With LDA, we obtain for a Pd atom occupying an Al lattice site in B2 nickel monoaluminide (No. 221) (on 1 of 16 sublattice sites) a density of states within about 0.4 eV of the Fermi energy of 0.448 states/eV per atom.

With HSE06, we obtain for a neutral Ag vacancy in Ti3AgCu4 (Pmm2) (32-atom cell) a density of states within about 0.4 eV of the Fermi energy of 0.580 states/eV per atom.

Calculations on a (001)-oriented surface of SrCaAg (No. 12) (t_film = 7.2 Å) with MS-PBEl yield a density of states within about 0.2 eV of the Fermi energy of 0.958 states/eV per atom.

Calculations on SrMgPtGa2 (No. 5) with BLYP yield a density of states within about 0.4 eV of the Fermi energy of 0.488 states/eV per atom.

With PBEsol, we obtain for Ge substituting for Sb in Ba2Mg4Sn3Sb (P-4m2) (1 in 4) a ΔE_sub of 0.5 eV.

Calculations on a neutral C vacancy (site 3 of 3) in Zr8C3N5 (Cm) (48-atom cell) with r²SCAN+rVV10 yield a density of states within about 0.4 eV of the Fermi energy of 0.260 states/eV per atom.

With r2SCAN, we obtain for a (110)-oriented surface of Sc5As4Se (No. 87) (t_film = 6.0 Å) a mean nearest-neighbour distance of 2.609 Å, a separation of the film's two opposite outermost atomic planes of 5.046 Å and a shortest nearest-neighbor distance of 2.530 Å.

With r2SCAN, we obtain for a (10-10)-oriented surface of Sc3Pt2Ag3 (No. 189) (t_film = 6.3 Å) a mean nearest-neighbour distance of 2.694 Å, a separation of the film's two opposite outermost atomic planes of 4.688 Å and a shortest nearest-neighbor distance of 2.623 Å.

With r2SCAN, we obtain for K2TlAgH4 (No. 44) (remark: doubtful: the cell and its end members may not have kept one structure) a mixing energy relative to Tl3AgH4 and K3AgH4 in the Imm2 structure of -114.5 meV per atom.

Calculations on weberite Na2NiCrF7 with LDA+U yield a maximum local spin moment of 2.446 Bohr magnetons.

Calculations on a (110)-oriented surface of Ti2MoCu (No. 225) (t_film = 4.3 Å) with r2SCAN yield a work function φ of 4.2 eV.

With r2SCAN, we obtain for a neutral P-on-Sb antisite in In3PSb2 (No. 164) (24-atom cell, chemical potentials of the pure elements) an E_f of 0.0 eV.

Calculations on the (11-20) surface of LaScPt2Ge2 (P-3m1) (8.7 Å film) with r2SCAN yield a work function φ of 4.1 eV.

Calculations on a neutral N-site vacancy (next to 3 Hf, 1 Nb and 2 Zr) in Hf2ZrNbN4 (No. 119) (32-atom supercell) with r2SCAN yield an average outward movement of the atoms coordinating the defect site of -0.004 Å and a displacement d_max of the most displaced host atom of 0.085 Å.

Calculations on Sr3CaN2H2 (R-3m) with DSH yield a computed energy band gap of 2.6 eV.

Calculations on a neutral Ti vacancy in VTiTaC3 (P3m1) (24-atom cell) with HSE06 yield a density of states within about 0.4 eV of the Fermi energy of 0.250 states/eV per atom.

With r2SCAN, we obtain for an I atom occupying a Se lattice site in Ba2AuSe (No. 63) (on 1 of 8 sublattice sites) a cell parameter a of 4.570 Å, a cell length b of 25.80 Å, a length of lattice vector c of 4.867 Å, an avg. dopant–NN distance (6 neighbors) of 3.513 Å and a volume change per atom of 0.642 %.

Calculations on a neutral Ca-site vacancy in Ca2Pt3PdGe4 (No. 115) (30-atom supercell) with HSE06 yield a density of states within about 0.4 eV of the Fermi energy of 0.392 states/eV per atom.

With PET-OMat-S (machine-learned potential), we obtain for a Si atom occupying a P lattice site in CoPSe (cobalt phosphoselenide) (No. 14) (on 1 of 8 sublattice sites) a ΔE_sub of 0.5 eV.

With HISS, we obtain for a (010)-oriented surface of K2CdO2 (No. 60) (t_film = 6.1 Å) (remark: doubtful: the cells may differ in a second way, such as a distortion that only some of them made, so their differences needn't come from the stated change) a computed energy band gap of 2.1 eV.

With optPBE-vdW, we obtain for Zr4Ni8AlGaSb2 (C2/m) a density of states within about 0.4 eV of the Fermi energy of 0.577 states/eV per atom.

Calculations on the (010) surface of Pb3TeO4I2 (Amm2) (11.4 Å film) with HSE06 yield a computed energy band gap of 3.0 eV.

Calculations on a two-dimensional structure of Li2PdBr6 (No. 162) (1L) with HSE06+D3 yield an electron affinity (EA) of 5.5 eV.

With HSE06, we obtain for a neutral Al-site vacancy in Y8GaAl2 (No. 2) (33-atom supercell) a density of states within about 0.4 eV of the Fermi energy of 0.812 states/eV per atom.